Relaxed structures from a DFT study of a Si vacancy near the interface of SiO2 on relaxed Si0.25Ge0.75(001)

They can include metastable forms and reference structures, such as a clean host or a free molecule. Learned potentials proposed many of the starting structures, and made any amorphous part.

A periodic cell (Ge70H4O72Si65, charge -2), relaxed in r2SCAN:
211
Lattice="11.2212 0 0 0 11.2212 0 0.0683 0.5976 30.4881" pbc="T T T"
O 10.634 5.518 0.14
O 11.172 0.352 0.332
O 3.578 11.14 0.421
Ge 6.688 1.174 0.506
Ge 1.717 7.425 0.538
O 5.372 9.303 0.454
Si 4.822 4.83 0.711
Si 6.699 6.395 0.748
Si 0.983 1.527 0.845
Si 10.117 10.402 0.804
Si 9.65 4.482 0.923
Si 5.885 8.38 1.724
Si 2.775 0.384 1.817
Ge 5.679 2.936 1.927
Ge 2.935 5.795 1.899
Ge 8.362 0.178 2.029
Ge 0.11 8.659 1.962
Ge 11.04 3.024 2.167
Ge 8.323 5.751 2.343
Ge 4.187 1.596 3.334
Ge 4.319 7.252 3.304
Ge 7.057 9.814 3.327
Ge 1.593 10.03 3.321
Ge 1.467 4.396 3.359
Ge 9.881 7.275 3.434
Ge 9.705 1.568 3.554
Ge 7.021 4.18 3.598
Ge 5.596 11.296 4.703
Ge 0.04 0.111 4.772
Si 2.833 2.983 4.774
Ge 5.578 5.724 4.812
Ge 0.04 5.777 4.798
Si 2.916 8.607 4.751
Si 8.481 8.601 4.837
Si 8.428 2.918 5.011
Ge 1.481 7.208 6.148
Ge 6.992 1.468 6.224
Ge 1.441 1.568 6.151
Si 4.178 4.337 6.195
Si 9.861 4.359 6.214
Ge 7.078 7.139 6.154
Si 4.236 9.947 6.162
Si 9.852 9.961 6.201
Ge 5.643 8.559 7.541
Ge 5.578 2.93 7.59
Ge 0.022 2.952 7.58
Ge 2.823 5.744 7.589
Ge 8.458 5.727 7.602
Ge 11.237 8.558 7.582
Ge 2.841 11.336 7.561
Ge 8.459 11.327 7.623
Ge 4.198 1.522 9.036
Ge 9.835 1.571 9.04
Ge 1.43 4.316 9.018
Ge 7.047 4.3 9.02
Ge 4.25 7.158 8.99
Ge 9.827 7.151 9.037
Ge 1.442 9.929 9.017
Ge 7.052 9.9 9.02
Si 2.827 2.94 10.408
Ge 5.62 5.717 10.425
Ge 11.207 5.678 10.43
Si 2.87 8.538 10.385
Si 8.421 8.531 10.427
Ge 5.626 11.307 10.425
Ge 11.222 11.325 10.432
Si 8.45 2.953 10.451
Ge 1.505 7.065 11.732
Ge 7.08 1.502 11.81
Ge 1.435 1.556 11.806
Si 4.208 4.294 11.774
Ge 7.001 7.173 11.848
Si 4.227 9.885 11.786
Si 9.777 9.921 11.769
Si 9.786 4.345 11.87
Ge 11.248 8.487 12.995
Ge 5.652 2.968 13.147
Ge 2.904 11.34 13.148
Ge 11.179 2.909 13.231
Ge 2.854 5.636 13.237
Ge 8.404 5.779 13.296
Ge 5.566 8.556 13.291
Ge 8.358 11.199 13.265
Ge 1.422 9.866 14.39
Ge 4.333 1.522 14.592
Ge 9.785 1.459 14.639
Ge 9.992 7.177 14.622
Ge 1.458 4.175 14.69
Ge 6.928 4.379 14.692
Ge 4.216 7.007 14.723
Ge 7.204 9.618 14.819
Si 2.651 8.445 15.889
Ge 11.122 11.039 15.941
Si 2.774 2.656 16.042
Si 8.372 2.925 15.956
Ge 5.759 11.246 15.964
Ge 0.097 5.679 16.077
Ge 5.731 5.833 16.304
Si 9.978 8.881 16.375
Ge 3.748 10.23 16.995
Si 1.908 0.607 17.139
Si 4.267 4.132 17.188
Si 0.759 7.708 17.201
Si 7.213 1.454 17.367
Ge 9.751 4.295 17.391
H 10.651 3.292 18.138
Si 8.486 8.698 18.173
O 8.453 0.782 18.29
O 3.437 4.953 18.421
Si 5.481 2.561 18.471
O 8.304 7.113 18.494
H 3.936 9.838 18.461
O 6.948 9.253 18.563
O 1.822 0.667 18.82
O 4.365 1.425 18.931
O 0.855 7.673 18.881
Si 8.882 5.732 19.119
O 9.374 9.657 19.218
O 1.033 5.156 19.498
Si 8.883 11.17 19.604
Si 2.935 1.479 19.672
Si 2.501 4.532 19.651
O 2.334 2.958 19.789
O 5.845 3.297 19.896
Si 0.411 6.563 19.971
O 7.874 4.964 20.139
O 10.056 6.292 20.105
Si 6.654 9.615 20.122
O 10.05 0.701 20.468
O 5.098 9.833 20.535
O 7.512 10.956 20.494
Si 6.545 4.385 20.827
O 3.045 5.066 21.079
O 5.569 5.637 21.1
O 7.183 8.376 21.067
O 3.189 0.971 21.183
O 3.848 7.6 21.209
O 0.902 6.952 21.472
Si 4.135 6.074 21.658
Si 4.324 9.048 21.732
Si 10.571 11.544 21.96
O 6.84 3.617 22.232
O 10.05 10.034 22.169
O 3.031 9.845 22.268
O 0.938 11.551 22.267
Si 2.543 11.389 22.402
Si 6.915 8.21 22.653
O 5.428 8.828 22.935
O 9.873 1.316 23.024
Si 0.447 6.778 23.002
O 7.013 6.67 23.12
O 4.069 5.986 23.277
O 10.43 7.748 23.321
O 11.05 5.325 23.395
Si 9.645 9.129 23.424
O 8.04 8.996 23.5
Si 6.516 3.18 23.747
O 3.105 0.696 23.83
O 5.17 2.309 23.957
O 1.737 7.061 23.951
O 7.687 2.196 24.249
Si 9.266 1.954 24.369
Si 3.106 6.4 24.508
O 6.437 4.552 24.628
Si 7.173 5.998 24.584
O 9.973 3.357 24.657
Si 10.161 4.944 24.694
Si 4.111 1.46 24.839
O 8.751 5.734 24.818
O 10.109 9.795 24.787
O 2.784 5.074 25.365
O 3.887 7.455 25.455
O 9.512 0.984 25.637
O 3.231 2.511 25.692
O 6.518 7.049 25.652
O 4.814 11.674 25.925
O 11.003 5.294 26.025
Si 10.259 10.824 25.977
O 0.629 11.049 26.161
Si 3.259 3.948 26.408
Si 5.189 7.653 26.4
O 5.242 9.227 26.81
O 4.713 4.277 27.027
Si 4.541 10.654 27.177
O 9.639 10.155 27.314
O 2.932 10.505 27.319
Si 1.469 11.127 27.539
Si 10.784 5.147 27.608
O 2.279 3.906 27.671
O 5.049 6.787 27.765
O 1.462 1.445 27.978
O 9.281 5.637 27.977
O 11.011 3.607 28.116
Si 5.285 5.235 28.191
O 6.847 4.823 28.308
O 0.646 6.131 28.313
Si 1.25 2.961 28.455
O 0.684 10.238 28.645
O 5.06 11.193 28.637
Si 10.353 9.735 28.7
O 10.391 8.155 28.969
Si 8.109 5.472 29.076
O 4.561 5.019 29.62
Si 0.241 7.076 29.573
H 7.436 2.318 29.741
O 7.566 6.864 29.752
O 9.536 10.449 29.89
O 1.557 2.99 30.032
O 8.689 4.493 30.249
Si 5.11 11.35 30.283
H 2.781 9.035 30.462

A periodic cell (Ge70H4O72Si65, charge -3, net moment 1 μB), relaxed in r2SCAN:
211
Lattice="11.2212 0 0 0 11.2212 0 0.0683 0.5976 30.4881" pbc="T T T"
O 10.538 5.566 0.01
O 11.143 0.344 0.316
O 3.577 11.119 0.421
Ge 6.672 1.173 0.518
Ge 1.643 7.412 0.462
O 5.377 9.294 0.461
Si 4.836 4.861 0.749
Si 6.696 6.399 0.664
Si 0.99 1.483 0.832
Si 10.093 10.396 0.819
Si 9.652 4.502 0.873
Si 5.897 8.347 1.71
Si 2.775 0.366 1.818
Ge 2.914 5.82 1.835
Ge 5.673 2.958 1.913
Ge 0.088 8.664 1.932
Ge 8.354 0.194 2.019
Ge 11.07 3.057 2.099
Ge 8.314 5.772 2.283
Ge 4.177 1.626 3.317
Ge 1.466 4.439 3.326
Ge 4.289 7.281 3.258
Ge 7.041 9.831 3.308
Ge 1.572 10.034 3.308
Ge 9.851 7.298 3.408
Ge 9.707 1.625 3.507
Ge 7.012 4.224 3.565
Ge 5.591 0.115 4.68
Ge 0.029 0.16 4.724
Si 2.829 3.032 4.748
Si 2.903 8.649 4.734
Ge 0.033 5.816 4.767
Ge 5.558 5.774 4.752
Si 8.468 8.642 4.82
Si 8.437 2.974 4.971
Ge 1.432 1.618 6.122
Ge 7.047 7.187 6.13
Ge 1.469 7.26 6.125
Si 4.224 10.001 6.145
Ge 6.999 1.524 6.186
Si 4.179 4.397 6.16
Si 9.86 4.41 6.194
Si 9.846 10.019 6.164
Ge 2.843 0.182 7.539
Ge 5.63 8.624 7.532
Ge 8.468 0.177 7.595
Ge 0.028 3.018 7.565
Ge 5.591 3 7.551
Ge 2.828 5.809 7.564
Ge 8.452 5.792 7.569
Ge 11.233 8.627 7.554
Ge 4.202 1.611 9.001
Ge 9.836 1.652 9.03
Ge 1.435 4.399 9.005
Ge 7.048 4.374 8.998
Ge 4.224 7.236 8.995
Ge 9.815 7.23 9.005
Ge 1.43 10.01 8.993
Ge 7.059 9.977 8.992
Si 2.846 3.034 10.394
Si 8.468 3.061 10.449
Ge 5.631 5.803 10.407
Ge 11.202 5.778 10.409
Si 2.825 8.625 10.393
Si 8.434 8.62 10.41
Ge 5.643 11.409 10.384
Ge 11.231 11.414 10.424
Si 4.224 9.997 11.723
Ge 7.094 1.609 11.789
Ge 1.45 1.66 11.793
Si 4.215 4.402 11.77
Ge 1.42 7.186 11.778
Ge 7.028 7.252 11.827
Si 9.79 10.014 11.765
Si 9.803 4.476 11.884
Ge 5.696 3.096 13.136
Ge 11.175 8.608 13.128
Ge 2.941 11.449 13.117
Ge 11.212 3.038 13.226
Ge 2.819 5.748 13.207
Ge 5.584 8.683 13.196
Ge 8.376 11.3 13.239
Ge 8.489 5.979 13.35
Ge 1.473 9.993 14.392
Ge 4.398 1.617 14.548
Ge 9.813 1.576 14.604
Ge 4.185 7.189 14.605
Ge 1.449 4.34 14.718
Ge 7.019 4.509 14.666
Ge 7.247 9.643 14.733
Ge 9.858 7.519 14.936
Si 2.731 8.593 15.898
Ge 0.089 11.315 15.913
Ge 5.827 11.296 15.9
Si 2.897 2.83 16.003
Si 8.429 3.035 15.951
Ge 5.616 5.96 16.149
Ge 0.049 5.839 16.158
Si 10.414 9.3 16.872
Ge 3.825 10.384 17.009
Si 2.05 0.833 17.095
Si 7.207 1.536 17.271
Si 4.247 4.295 17.298
Si 0.978 7.767 17.297
Ge 9.874 4.248 17.475
H 10.869 3.196 18.001
O 8.431 0.89 18.225
O 9.638 9.739 18.291
O 3.166 4.955 18.414
Si 6.108 6.931 18.399
Si 5.559 2.692 18.482
O 7.668 6.302 18.487
H 4.008 10.03 18.488
O 6.53 8.585 18.571
O 1.879 0.835 18.767
O 4.386 1.658 19.022
O 1.112 7.665 18.966
Si 8.856 5.54 19.232
Si 9.026 10.957 19.18
Si 2.942 1.582 19.728
O 0.865 5.172 19.738
O 6.298 3.204 19.848
Si 2.367 4.588 19.756
O 9.957 6.629 19.784
O 2.279 3.015 20.009
Si 0.336 6.681 19.991
Si 6.695 9.22 20.033
O 7.778 10.41 20.063
O 10.135 11.568 20.252
O 8.235 4.813 20.579
O 5.28 9.775 20.654
Si 6.785 4.216 20.98
O 3.041 5.185 21.093
O 7.201 8.084 21.119
O 3.189 0.899 21.166
O 5.661 5.357 21.16
O 4.085 7.523 21.358
O 0.679 7.158 21.504
Si 4.287 5.962 21.709
Si 4.485 9.006 21.84
Si 10.571 11.33 21.802
O 10.041 9.837 22.125
O 0.942 11.348 22.177
O 3.154 9.786 22.306
O 6.911 3.379 22.356
Si 2.555 11.296 22.381
Si 6.966 8.009 22.713
O 9.853 1.159 22.819
Si 0.552 6.892 23.08
O 5.574 8.798 23.057
O 6.916 6.474 23.209
O 4.225 5.763 23.323
O 11.112 5.457 23.402
O 8.174 8.659 23.532
Si 9.705 9.107 23.513
O 3.066 0.668 23.808
O 1.976 7.017 23.821
O 10.777 7.951 23.764
Si 6.615 2.974 23.879
O 5.221 2.182 24.052
O 9.833 3.422 24.107
Si 9.365 1.897 24.177
O 7.755 1.909 24.32
Si 3.242 6.285 24.492
Si 10.167 4.907 24.589
Si 7.218 5.863 24.678
O 9.807 10.103 24.741
O 6.63 4.347 24.768
O 8.825 5.78 24.825
Si 4.086 1.365 24.862
O 2.789 5.012 25.366
O 3.995 7.353 25.441
O 9.964 1.262 25.549
O 3.226 2.442 25.697
O 6.577 6.902 25.762
O 4.756 11.549 25.931
O 10.966 4.913 25.985
Si 10.34 10.964 25.953
O 0.724 10.814 26.109
Si 3.236 3.879 26.417
Si 5.241 7.556 26.456
O 5.287 9.136 26.849
O 4.67 4.208 27.072
Si 4.558 10.553 27.216
O 9.66 10.407 27.315
O 2.956 10.37 27.394
Si 1.498 11.019 27.525
O 2.207 3.846 27.635
Si 10.733 4.993 27.579
O 1.438 1.369 27.847
O 5.02 6.71 27.816
O 9.223 5.487 27.894
O 10.982 3.506 28.212
O 0.55 6.087 28.188
O 6.8 4.73 28.343
Si 5.242 5.156 28.253
Si 1.237 2.853 28.436
O 5.082 11.153 28.64
Si 10.327 9.785 28.665
O 0.675 10.231 28.668
O 10.349 8.177 28.757
Si 8.088 5.399 29.049
Si 0.169 7.089 29.426
H 7.413 2.304 29.743
O 4.518 4.962 29.677
O 7.597 6.829 29.671
O 9.519 10.401 29.908
O 1.635 2.844 29.986
O 8.683 4.451 30.24
Si 5.118 11.337 30.294
H 2.714 9.024 30.391

A periodic cell (Ge70H4O72Si65), relaxed in r2SCAN:
211
Lattice="11.2212 0 0 0 11.2212 0 0.0683 0.5976 30.4881" pbc="T T T"
H 2.688 8.437 0.051
O 10.558 5.588 0.187
O 11.139 0.282 0.366
Ge 6.664 1.127 0.512
O 5.365 9.263 0.466
O 3.564 11.083 0.452
Ge 1.688 7.406 0.57
Si 4.8 4.811 0.7
Si 0.966 1.47 0.777
Si 6.686 6.36 0.765
Si 10.087 10.335 0.835
Si 9.629 4.475 0.925
Si 5.864 8.341 1.736
Si 2.741 0.348 1.817
Ge 5.641 2.895 1.916
Ge 2.91 5.76 1.908
Ge 8.33 0.129 2.042
Ge 0.077 8.608 2.007
Ge 11.043 2.991 2.112
Ge 8.287 5.695 2.372
Ge 4.153 1.556 3.339
Ge 4.288 7.212 3.319
Ge 1.559 9.996 3.342
Ge 1.441 4.347 3.359
Ge 7.03 9.768 3.352
Ge 9.697 1.541 3.525
Ge 9.84 7.218 3.46
Ge 6.973 4.126 3.606
Ge 5.554 11.244 4.712
Si 2.797 2.932 4.786
Ge 5.534 5.671 4.823
Ge 11.223 5.714 4.808
Si 2.88 8.562 4.766
Ge 11.221 11.294 4.78
Si 8.441 8.538 4.868
Si 8.401 2.864 5.001
Ge 6.967 1.409 6.219
Ge 1.405 1.515 6.171
Si 4.142 4.281 6.209
Si 9.82 4.298 6.225
Ge 7.026 7.072 6.186
Ge 1.442 7.152 6.153
Si 4.196 9.896 6.184
Si 9.822 9.905 6.212
Ge 5.544 2.86 7.592
Ge 11.196 2.891 7.6
Ge 8.41 5.65 7.625
Ge 2.776 5.686 7.596
Ge 5.586 8.498 7.571
Ge 11.208 8.502 7.602
Ge 2.801 11.281 7.588
Ge 8.411 11.251 7.625
Ge 9.794 1.48 9.038
Ge 7.003 4.202 9.048
Ge 1.39 4.261 9.028
Ge 4.18 7.091 9.02
Ge 9.773 7.095 9.036
Ge 7 9.841 9.037
Ge 4.167 1.464 9.056
Ge 1.411 9.87 9.056
Si 2.785 2.882 10.423
Ge 5.558 5.636 10.424
Ge 11.14 5.622 10.43
Si 8.368 8.466 10.438
Si 8.392 2.804 10.473
Si 2.822 8.48 10.455
Ge 5.581 11.235 10.462
Ge 11.179 11.268 10.463
Ge 1.419 1.486 11.83
Si 4.166 4.22 11.791
Si 9.767 4.198 11.816
Ge 1.417 6.988 11.773
Ge 6.961 7.072 11.828
Si 9.724 9.847 11.787
Ge 7.036 1.366 11.908
Si 4.213 9.824 11.855
Ge 11.157 8.472 13.086
Ge 5.603 2.89 13.177
Ge 11.163 2.854 13.248
Ge 2.786 5.575 13.234
Ge 8.305 5.571 13.208
Ge 2.849 11.264 13.207
Ge 5.516 8.393 13.335
Ge 8.398 11.08 13.402
Ge 9.957 6.847 14.399
Ge 1.332 9.85 14.49
Ge 4.296 1.46 14.626
Ge 9.779 1.446 14.691
Ge 1.406 4.173 14.713
Ge 6.837 4.32 14.73
Ge 4.093 6.947 14.741
Ge 7.061 9.495 14.941
Si 8.352 2.917 15.95
Si 2.631 8.465 15.929
Ge 11.196 11.185 16.045
Si 2.806 2.706 16.102
Ge 5.727 11.237 16.109
Ge 11.225 5.753 16.157
Ge 5.651 5.872 16.291
Ge 3.697 10.235 17.093
Si 1.957 0.709 17.216
Si 8.012 8.481 17.226
Si 4.196 4.239 17.28
Si 0.803 7.798 17.295
Si 7.222 1.499 17.413
Ge 9.73 4.243 17.403
Si 10.219 9.451 17.397
O 8.134 6.958 17.858
H 10.65 3.261 18.138
O 7.017 9.214 18.337
O 8.459 0.931 18.382
O 3.234 5.045 18.413
Si 5.483 2.654 18.484
H 3.858 9.822 18.552
O 1.843 0.745 18.886
O 4.343 1.534 18.891
Si 8.775 5.844 18.881
O 1.087 7.626 18.92
O 10.056 10.095 18.925
O 0.82 5.152 19.615
Si 9.126 11.265 19.57
Si 2.956 1.587 19.72
Si 2.344 4.624 19.697
O 9.931 6.661 19.698
O 2.304 3.042 19.834
O 6.034 3.249 19.896
Si 6.846 9.436 19.938
O 7.836 5.167 20.027
Si 0.301 6.651 19.951
O 5.311 9.796 20.365
O 7.86 10.625 20.376
O 10.087 0.886 20.586
Si 6.607 4.441 20.799
O 7.221 8.103 20.812
O 5.485 5.574 20.978
O 2.908 5.221 21.085
O 3.897 7.639 21.1
O 3.342 1.117 21.204
O 0.629 7.101 21.459
Si 4.122 6.121 21.608
Si 4.47 9.074 21.572
Si 10.715 11.649 22.022
O 3.218 9.927 22.105
O 6.949 3.715 22.211
O 10.223 10.125 22.199
O 1.102 11.618 22.197
Si 7.002 8.055 22.429
Si 2.698 11.441 22.368
O 5.574 8.78 22.745
O 7.037 6.557 23.017
Si 0.461 6.918 23.047
O 10.126 1.383 23.174
O 4.17 6.015 23.224
O 8.161 8.856 23.162
O 11.013 5.49 23.404
Si 9.681 9.244 23.423
O 10.672 8.012 23.638
Si 6.633 3.195 23.717
O 3.246 0.661 23.821
O 1.87 7.081 23.809
O 5.293 2.307 23.919
O 7.81 2.191 24.165
Si 9.387 2.051 24.438
Si 3.183 6.408 24.45
Si 7.198 6.022 24.544
O 6.547 4.537 24.641
O 9.977 3.512 24.674
Si 10.173 5.09 24.726
Si 4.225 1.479 24.818
O 8.776 5.892 24.844
O 9.614 10.07 24.775
O 2.818 5.088 25.297
O 3.908 7.471 25.424
O 3.307 2.541 25.606
O 6.513 7.098 25.556
O 9.645 1.198 25.791
O 4.891 11.722 25.95
O 11.033 5.42 26.05
Si 10.161 10.904 26.001
O 0.564 10.837 26.054
Si 3.273 3.96 26.352
Si 5.212 7.68 26.36
O 5.254 9.248 26.778
O 4.702 4.309 27.013
O 2.926 10.522 27.214
Si 4.544 10.666 27.151
O 9.585 10.227 27.354
Si 1.431 11.071 27.408
O 2.253 3.865 27.583
Si 10.787 5.162 27.617
O 1.349 1.42 27.732
O 5.105 6.81 27.727
O 10.982 3.599 28.05
O 9.283 5.648 27.992
Si 5.29 5.259 28.171
Si 1.208 2.901 28.327
O 6.842 4.814 28.313
O 0.66 6.07 28.401
O 0.683 10.256 28.601
O 5.01 11.159 28.648
Si 10.356 9.741 28.685
O 10.422 8.15 28.899
Si 8.104 5.461 29.077
O 4.549 5.061 29.6
Si 0.217 7.077 29.591
H 7.435 2.288 29.77
O 7.556 6.842 29.779
O 1.533 2.832 29.907
O 9.537 10.368 29.924
O 8.687 4.474 30.247
Si 5.085 11.304 30.285

A periodic cell (Ge70H4O72Si65, charge -1, net moment 1 μB), relaxed in r2SCAN:
211
Lattice="11.2212 0 0 0 11.2212 0 0.0683 0.5976 30.4881" pbc="T T T"
O 10.639 5.521 0.145
O 11.172 0.35 0.337
O 3.58 11.14 0.424
Ge 6.691 1.173 0.503
Ge 1.718 7.425 0.53
O 5.372 9.305 0.458
Si 4.822 4.83 0.706
Si 6.701 6.393 0.742
Si 0.982 1.526 0.841
Si 10.116 10.399 0.8
Si 9.653 4.483 0.919
Si 5.885 8.377 1.72
Si 2.775 0.384 1.814
Ge 5.681 2.935 1.921
Ge 2.933 5.794 1.891
Ge 8.363 0.176 2.024
Ge 0.111 8.656 1.954
Ge 11.039 3.023 2.163
Ge 8.324 5.75 2.339
Ge 4.189 1.595 3.329
Ge 4.317 7.248 3.299
Ge 7.059 9.812 3.321
Ge 1.591 10.027 3.315
Ge 1.467 4.394 3.351
Ge 9.881 7.274 3.426
Ge 9.705 1.566 3.548
Ge 7.021 4.178 3.59
Si 2.913 8.603 4.744
Ge 5.595 11.291 4.694
Ge 0.039 0.107 4.764
Si 2.833 2.981 4.765
Ge 5.576 5.72 4.803
Ge 0.037 5.774 4.787
Si 8.481 8.598 4.83
Si 8.427 2.916 5.003
Ge 1.44 1.565 6.141
Ge 7.076 7.136 6.143
Ge 1.477 7.202 6.138
Ge 6.991 1.463 6.212
Si 4.177 4.333 6.186
Si 9.86 4.357 6.204
Si 4.234 9.943 6.153
Si 9.852 9.959 6.193
Ge 5.638 8.551 7.529
Ge 2.841 11.333 7.548
Ge 0.022 2.95 7.568
Ge 5.577 2.922 7.577
Ge 2.818 5.737 7.576
Ge 8.457 5.726 7.589
Ge 11.233 8.552 7.574
Ge 8.457 11.325 7.61
Ge 4.193 1.519 9.024
Ge 9.834 1.57 9.023
Ge 1.429 4.311 9.007
Ge 7.043 4.296 9.001
Ge 4.242 7.15 8.976
Ge 9.822 7.145 9.029
Ge 1.442 9.926 9.001
Ge 7.048 9.895 9
Si 2.824 2.934 10.4
Si 8.455 2.959 10.432
Ge 5.605 5.698 10.403
Ge 11.204 5.674 10.418
Si 2.859 8.527 10.371
Si 8.409 8.528 10.411
Ge 5.625 11.297 10.407
Ge 11.227 11.326 10.411
Ge 1.496 7.06 11.726
Si 9.792 9.908 11.735
Ge 7.063 1.518 11.778
Ge 1.435 1.551 11.798
Si 4.2 4.284 11.77
Ge 7 7.14 11.815
Si 4.215 9.887 11.764
Si 9.789 4.341 11.86
Ge 11.241 8.486 12.991
Ge 5.65 2.962 13.149
Ge 2.898 11.33 13.145
Ge 11.185 2.91 13.222
Ge 2.837 5.625 13.226
Ge 5.501 8.465 13.241
Ge 8.436 11.267 13.201
Ge 8.391 5.761 13.281
Ge 1.405 9.871 14.385
Ge 4.319 1.52 14.585
Ge 9.942 7.202 14.601
Ge 7.028 9.816 14.59
Ge 9.802 1.483 14.66
Ge 1.443 4.184 14.692
Ge 6.919 4.377 14.693
Ge 4.177 6.976 14.749
Si 2.615 8.446 15.89
Ge 11.125 11.053 15.948
Si 8.362 2.93 15.964
Ge 5.728 11.268 16.043
Si 2.778 2.671 16.056
Ge 0.039 5.686 16.055
Ge 5.734 5.839 16.308
Si 9.966 8.909 16.387
Ge 3.713 10.209 17.02
Si 1.905 0.622 17.155
Si 4.279 4.14 17.212
Si 0.715 7.705 17.199
Si 7.229 1.464 17.4
Ge 9.738 4.293 17.404
H 10.664 3.293 18.12
Si 8.49 8.701 18.204
O 8.468 0.781 18.299
O 3.45 4.971 18.429
Si 5.478 2.558 18.501
O 8.325 7.112 18.5
H 3.92 9.822 18.482
O 6.951 9.253 18.568
O 1.814 0.676 18.828
O 4.354 1.418 18.923
O 0.798 7.685 18.87
Si 8.878 5.725 19.14
O 9.383 9.661 19.232
O 1.043 5.182 19.482
Si 8.89 11.174 19.626
Si 2.929 1.488 19.683
Si 2.505 4.55 19.657
O 2.339 2.973 19.769
O 5.839 3.276 19.927
Si 0.4 6.571 19.982
O 7.857 4.951 20.131
O 10.052 6.267 20.129
Si 6.65 9.617 20.132
O 10.052 0.714 20.479
O 5.092 9.834 20.53
O 7.508 10.96 20.493
Si 6.54 4.377 20.85
O 3.038 5.074 21.088
O 5.561 5.63 21.097
O 7.181 8.377 21.068
O 3.183 0.988 21.19
O 3.851 7.601 21.216
O 0.9 6.976 21.469
Si 4.135 6.076 21.671
Si 4.322 9.053 21.738
Si 10.571 11.548 21.974
O 10.048 10.034 22.155
O 6.848 3.621 22.252
O 3.029 9.854 22.261
O 0.939 11.559 22.273
Si 2.543 11.398 22.412
Si 6.914 8.211 22.658
O 5.43 8.839 22.934
O 9.865 1.307 23.04
Si 0.459 6.798 23.008
O 7.004 6.67 23.12
O 4.079 5.983 23.286
O 10.452 7.773 23.342
O 11.062 5.346 23.391
Si 9.647 9.144 23.425
O 8.045 8.994 23.496
O 3.111 0.7 23.834
Si 6.523 3.183 23.77
O 1.758 7.077 23.944
O 5.17 2.321 23.968
O 7.685 2.187 24.267
Si 9.268 1.963 24.381
Si 3.115 6.406 24.517
O 9.966 3.377 24.626
O 6.455 4.557 24.645
Si 7.181 6.008 24.589
Si 10.167 4.961 24.686
Si 4.112 1.468 24.849
O 8.763 5.761 24.81
O 10.095 9.846 24.772
O 2.78 5.082 25.37
O 3.898 7.46 25.46
O 9.539 1.021 25.666
O 3.225 2.517 25.693
O 6.528 7.061 25.655
O 4.814 11.681 25.932
O 11.007 5.291 26.022
Si 10.267 10.845 25.984
O 0.64 11.044 26.165
Si 3.256 3.953 26.411
Si 5.199 7.66 26.406
O 5.252 9.233 26.815
O 4.713 4.281 27.024
Si 4.546 10.658 27.182
O 9.644 10.159 27.311
O 2.938 10.502 27.331
Si 1.475 11.124 27.546
Si 10.786 5.144 27.605
O 2.28 3.909 27.676
O 5.06 6.79 27.769
O 1.467 1.443 27.983
O 9.283 5.635 27.974
O 11.012 3.605 28.115
Si 5.288 5.236 28.189
O 6.848 4.818 28.31
O 0.646 6.128 28.312
Si 1.251 2.96 28.454
O 5.067 11.199 28.641
Si 10.355 9.736 28.697
O 0.685 10.237 28.651
O 10.39 8.155 28.968
Si 8.111 5.469 29.072
O 4.562 5.019 29.619
Si 0.239 7.076 29.567
H 7.442 2.321 29.743
O 7.569 6.861 29.751
O 9.534 10.446 29.888
O 1.555 2.992 30.033
O 8.693 4.492 30.248
Si 5.112 11.351 30.283
H 2.785 9.038 30.469
